{"formula": "LaSbO4", "sg": "P21/c", "case": "at 600 K", "xc": "r2SCAN", "cubic forces at classical thermal displacements percent of harmonic": 20, "four phonon percent of heat carrying phonons scattering": 13, "tunnelling percent of conductivity": 28}
{"formula": "LaCuTeS", "sg": "P21/c", "case": "n-type conduction", "xc": "HSE06 + SOC", "Seebeck coefficient at 300 K (doping 1e+18 per cm³) [μV/K]": -417, "Seebeck coefficient at 300 K (doping 1e+19 per cm³) [μV/K]": -226, "Seebeck coefficient at 300 K (doping 1e+20 per cm³) [μV/K]": -78, "Seebeck coefficient at 300 K (doping 1e+21 per cm³) [μV/K]": -19}
{"formula": "Ga3AsS3", "sg": "Cm", "xc": "r2SCAN", "elastic constant (C44) [GPa]": 33.5, "elastic constant (C55) [GPa]": 20.4, "elastic constant (C66) [GPa]": 18.7, "elastic constant (C15) [GPa]": -2.5, "elastic constant (C25) [GPa]": 2.6, "elastic constant (C35) [GPa]": -13.3}
{"formula": "Mg2Ga2Se3S2", "sg": "P-3m1", "case": "for T = 300 K", "xc": "r2SCAN+rVV10", "lattice thermal conductivity within one 100 nm grain (a) [W/(m K)]": 7.2, "lattice thermal conductivity within one 100 nm grain (b) [W/(m K)]": 7.2, "lattice thermal conductivity within one 100 nm grain (c) [W/(m K)]": 0.61}
{"formula": "La3Si2O8F", "sg": "C2/c", "xc": "r2SCAN", "mean on site force constant (La) [N/m]": 190, "mean on site force constant (Si) [N/m]": 749, "mean on site force constant (O) [N/m]": 265, "mean on site force constant (F) [N/m]": 49}
{"formula": "BaSc2F8", "sg": "C2/m", "case": "n-type conduction", "xc": "r2SCAN + SOC", "remark": "The electrons are so heavy that they may hop rather than move in bands, which the calculation assumes", "Seebeck coefficient at 300 K (doping 1e+18 per cm³) [μV/K]": -763, "Seebeck coefficient at 300 K (doping 1e+19 per cm³) [μV/K]": -564, "Seebeck coefficient at 300 K (doping 1e+20 per cm³) [μV/K]": -366, "Seebeck coefficient at 300 K (doping 1e+21 per cm³) [μV/K]": -167}
{"formula": "Mg4Te3S", "sg": "Pmn21", "case": "holes", "xc": "r2SCAN + SOC", "Seebeck coefficient at 600 K (doping 1e+18 per cm³) [μV/K]": 693, "Seebeck coefficient at 600 K (doping 1e+19 per cm³) [μV/K]": 495, "Seebeck coefficient at 600 K (doping 1e+20 per cm³) [μV/K]": 301, "Seebeck coefficient at 600 K (doping 1e+21 per cm³) [μV/K]": 126}
{"formula": "HgAs2", "sg": "P-3m1", "case": "n-type conduction", "xc": "r2SCAN + SOC", "remark": "The undoped crystal's own electrons and holes change the coefficient by 10 μV/K or more up to 10¹⁸ per cm³ at 300 K, up to 10¹⁹ at 600 K and up to 10²⁰ at 900 K, and the second set's often at heavier doping and lower temperature too. Those values hang on the gap, and on giving electrons and holes the same relaxation time. r2SCAN usually makes a gap too narrow. HSE06 gives these bands a gap of 0.26 eV", "Seebeck coefficient at 300 K (doping 1e+18 per cm³) [μV/K]": -299, "Seebeck coefficient at 300 K (doping 1e+19 per cm³) [μV/K]": -245, "Seebeck coefficient at 300 K (doping 1e+20 per cm³) [μV/K]": -102, "Seebeck coefficient at 300 K (doping 1e+21 per cm³) [μV/K]": -34}